DFT results

Formula	Symmetry	System	Functional	Remark	Result
CaMgPd	#62	r2SCAN structure, axes b < a < c	HSE06 + Boltzmann transport with a constant mean free path	not checked against measurements	transverse orbital magnetoresistance ratio averaged over three axes for field times mean free path of 100 T nm 3.6 %; transverse orbital magnetoresistance ratio averaged over three axes for field times mean free path of 1000 T nm 64 %; longitudinal orbital MR ratio [ρ(B) − ρ(0)]/ρ(0) at Bℓ = 100 T nm, three-axis mean 1.9 %; longitudinal orbital MR ratio [ρ(B) − ρ(0)]/ρ(0) at Bℓ = 1000 T nm, three-axis mean 27 %
SiO2 on Si(001) (model 2)	-	regular Si-Si bond with added Cl (charge -1; 1.1 Å into the Si from the interface; nearest its centre are Si at 0.6 Å, O at 1.0 Å and O at 1.7 Å) in a stack	PBEsol on HSE06 geometries	atoms' shifts narrowly missed their lab check; one small model of the interface; the passivant doesn't stay bonded at the defect	defect-induced initial-state Si 2p core-level shift for one atom 0.6 Å from the defect center -0.38 eV; defect-induced initial-state O 1s core-level shift for one atom 1.0 Å from the defect center -0.55 eV; defect-induced initial-state O 1s core-level shift for one atom 1.7 Å from the defect center -0.37 eV; defect-induced initial-state Si 2p core-level shift for one atom 2.6 Å from the defect center -0.31 eV; defect-induced initial-state Si 2p core-level shift for one atom 2.7 Å from the defect center -0.24 eV; defect-induced initial-state Si 2p core-level shift for one atom 2.8 Å from the defect center -0.36 eV
the reaction TiCl2* → TiCl* + Cl* on N/Ti-terminated TiN(100)	-	-	harmonic transition-state theory on r2SCAN+rVV10//rev-vdW-DF2	the same calculation in rev-vdW-DF2 missed its lab check on barriers; the saddle has no imaginary mode on a rigid slab	log10(k_f/s⁻¹) at 200 °C -4.3; log10(k_f/s⁻¹) at 300 °C -1.3; log10(k_f/s⁻¹) at 400 °C 0.8; log10 of the reverse rate constant in s⁻¹ at 300 °C, per site at unit coverages 9.8
wurtzite AlN:Mg (18.8% of cation sites) with compensating N vacancies (6.25% of N sites)	-	stress-free, one quasi-random Al39Mg9N45 cell	HSE	-	static k value perpendicular to the c-axis at fixed strain 7.84; static dielectric constant parallel to c at constant strain, ε_∥^S 9.68
hydrogen-terminated silicon (111) with one Si-H bond per top-layer atom	-	etch step (*Si)3Si• + Br2(g) → (*Si)3SiBr + Br(g) (the dangling bond taking Br from Br2), 1.15 nm² cell	HSE06-D3(BJ)//r2SCAN+rVV10 with a CCSD(T) cluster correction	not checked against measurements; without the halogen atom's spin-orbit coupling	E_rxn (non-interacting products minus non-interacting reactants) -1.69 eV
alpha-SnO	P4/nmm	P on O's site	HSE	this method missed its lab check	highest stable charge state 0.00 e; lowest thermodynamically stable charge state -1 e
InGaZnO₄ (amorphous, quench rate = 3 K/ps)	-	O atom (bonded to 1 In and 2 Ga; 2.78 Å from the defect) at an O vacancy holding two H (charge 0; as two H on metals; the missing O was bonded to 2 In and 1 Zn; nearest metals In at 2.0 Å, In at 2.1 Å, Zn at 2.2 Å, Ga at 2.9 Å and Zn at 3.3 Å)	r²SCAN	such values missed their lab check; a learned potential made the glass	¹⁷O quadrupolar coupling constant C_Q 5.28 MHz; quadrupole asymmetry parameter η 0.36
bare Rh(111)	-	reaction Cu(acac)2 → Cu(acac)* + acac* (dissociative adsorption), 0.99 nm² cell	RPBE//r2SCAN+rVV10	not checked against measurements; its electronic state is in doubt; r2SCAN+rVV10's magnetism here may be an artefact	reaction energy from separated reactants to product 0.70 eV
unimolecular decomposition of AlH₂I(g) to AlHI(g) and H(g)	-	-	PBE0-D3(BJ)//ωB97X-D3(BJ)	not checked against measurements	energy required to break the bond at T = 0 K 3.27 eV
the Al vacancy on Ca-terminated C15 Al2Ca(100)	-	ideal cut, lowest-energy termination	r²SCAN	this method missed its lab check on pure metals' adatoms; its lowest form is Ca vacancy plus Ca on Al's site; uses lower magnetic states in which it wasn't relaxed; this ideal face wouldn't be stable in equilibrium	activation energy for migration along the faster of two orthogonal surface axes 0.88 eV; activation energy of diffusion, formation plus migration (along the faster of two perpendicular surface axes, stoichiometric crystal at 300 °C) 1.25 eV; migration barrier counted from the lowest metastable state on its path (along the faster of two perpendicular surface axes) 0.69 eV; migration energy along the slower of two perpendicular surface directions 1.69 eV; activation energy of diffusion, formation plus migration (along the slower of two perpendicular surface axes, stoichiometric crystal at 300 °C) 2.06 eV; migration barrier counted from the lowest metastable state on its path (along the slower of two perpendicular surface axes) 1.50 eV
an extra Al atom in amorphous Zr2Al2O7	-	charge +3, mean over cells	r2SCAN+rVV10 on r2SCAN geometries	not checked against measurements; a learned potential made the glass	migration barrier over 10 Å from the lowest-energy site 3.68 eV
scission of surface-bound CCCCC into surface-bound CCC and C2 on Ir(111)	-	-	optB88-vdW//rev-vdW-DF2	not checked against measurements	reaction energy with each species adsorbed separately 0.57 eV
pristine copper (111) substrate	-	C atom (bonded to 2 H, C and Al; one of 2 alike) of intact adsorbed AlEt3, coverage 1.14 per nm²	PBEsol ΔSCF on r2SCAN+rVV10 geometries	its lab check passed, but had no case like this	binding energy E_b of the carbon 1s level with respect to the Fermi energy after calibration to one experimental line 283.12 eV
non-crystalline In–Ga–Zn oxide with [In]:[Ga]:[Zn] = 5:1:3	-	Zn atom (neighbours O at 1.96, 2.09, 2.22 and 2.29 Å; H at 1.68 Å; nearest metal Zn at 2.70 Å; 1.68 Å from the defect) at interstitial H (charge -1; as H on metal; nearest metals Zn at 1.7 Å, Zn at 1.8 Å, Zn at 1.9 Å, In at 3.3 Å and In at 3.3 Å)	r2SCAN ΔSCF	not checked against measurements; a learned potential made the glass; usually not the lowest form at this charge; without the cell's charged background, about 0.2 eV higher per unit of positive charge	ΔBE(Zn 2p) relative to the Zn mean in the defect-free film 0.14 eV
amorphous ternary oxide containing indium and zinc in a mole ratio of 2 to 1	-	In atom (bonded to 6 O at 2.09 to 2.33 Å), defect-free, quenched sample 2	HSE06 on r2SCAN geometries	such values missed their lab check, which had only other elements; a learned potential made the glass	¹¹⁵In C_Q -133 MHz
F-covered amorphous HfO₂ (6.7 F atoms/nm²)	-	top Hf atom (originally bonded to 5 F and 1 O) carrying 4 Br (the surface has 4 F fewer), 1.19 nm² cell	r2SCAN+rVV10	a state may be metastable; one patch of a glass that a learned potential made; the surface is metastable, as it has a lower form	Bader charge on Hf 2.58 e; Σq_Bader over the ligands -2.51 e; outward shift of the Hf atom 0.39 Å; shortest hafnium–surface bond length 1.97 Å; number of bonds still linking the Hf atom to the surface 3
gas-phase fragmentation of the IrO₂I₂⁻ anion to IrO₂I⁻ and atomic iodine	-	-	ωB97M-V//ωB97X-D3(BJ)	not checked against measurements	dissociation energy at 0 K 1.79 eV
*CH₂N → *HCN + *H on t-MoSi₂(112) (tetragonal phase, Si-terminated)	-	-	harmonic transition-state theory on optB88-vdW//rev-vdW-DF2	the same calculation in rev-vdW-DF2 missed its lab check on barriers; the barrier may be too low, as DFT didn't follow the whole path	log10(k_f/s⁻¹) at 200 °C 0.8; log10(k_f/s⁻¹) at 300 °C 3.0; log10(k_f/s⁻¹) at 400 °C 4.5
an O vacancy holding two H in amorphous Ga-Zn oxide (Ga:Zn = 1:5)	-	mean over sites	HSE06 + transition-state theory with r2SCAN prefactors	a learned potential made the glass; not checked against measurements	log10(Γ/s⁻¹) of the minimum-barrier 2 H(metal) → H₂ transition, q = 0, T = 100 °C -10.7; log10(Γ/s⁻¹) of the minimum-barrier 2 H(metal) → H₂ transition, q = 0, T = 250 °C -3.7; log10(Γ/s⁻¹) of the minimum-barrier 2 H(metal) → H₂ transition, q = 0, T = 400 °C 0.2
bare W(110)	-	dichlorobis(cyclopentadienyl)hafnium adsorbed on a full inhibitor layer of (dimethylamino)trimethylsilane (bound by SiMe3(NMe2) → SiC5H14N* + ½ H2; 2.0 per nm²), 1.48 nm² cell	r2SCAN+rVV10	-	d_min(Cl_molecule–H_inhibitor) 2.83 Å; precursor Hf height relative to the top of the undisturbed layer (highest heavy atom) 2.2 Å; Bader net charge of the adsorbate -0.02 e
the reaction cyclo[CH(SiCl)CHCHCHCH]* → (Cp)* + SiCl* on Si-terminated Mo3Si(110)	-	-	r2SCAN+rVV10//rev-vdW-DF2	the same calculation in rev-vdW-DF2 missed its lab check; the barrier may be far too high, as the path may not begin at the reactant's lowest pose	forward barrier E_a,fwd, referenced to the adsorbed reactant 0.81 eV
the gas-phase dissociation AlMe2(dmp) → AlMe2 + dmp	-	dmp: 3-dimethylaminopropyl	PBE0-D3(BJ)//ωB97X-D3(BJ)	not checked against measurements	energy required to break the bond at T = 0 K 4.19 eV
heavily Te-doped 4H-SiC (P6_3mc) with 6.25% substitution on the Si sublattice (3.0×10²¹ cm⁻³)	-	periodic array of neutral dopants, site beside 4 C (quasi-cubic), at the undoped r2SCAN lattice, site symmetry m, no spin-orbit coupling	HSE06 on r2SCAN geometries	not checked against measurements; its carriers are neither clearly free nor bound	calculated mean in-gap impurity-band position ⟨E_IB⟩ − E_VBM (majority spin) 2.24 eV; calculated in-gap impurity band minimum above the VBM (majority spin) 1.28 eV; calculated energy from the top of the valence band to the top of the majority-spin impurity band within the bandgap 2.73 eV; majority-spin in-gap impurity band (IB) filling factor 98 %; projection of the spin-up (majority) in-gap impurity band onto the Te atom 35 %; degree of localisation of the majority-spin in-gap impurity band on the atoms neighbouring Te 35 %
clean α-Al₂O₃(0001) surface	-	etch step PF3(g) → F (on 1 Al) + PF2 (on 1 Al and 1 O) (PF3 breaking its P-F bond), 1.37 nm² cell	RPBE//r2SCAN+rVV10	not checked against measurements	activation energy from the adsorbed state 0.42 eV; transition-state energy relative to the separated reactants 0.34 eV; activation energy of the reverse reaction 1.59 eV